Simulation summary

| compound | symmetry | system | method | work function φ [eV] |
|---|---|---|---|---|
| tetragonal cesium iridium boride (CsIr2B2) | I4/mmm | (001)-oriented surface | r2SCAN meta-GGA | 1.37 |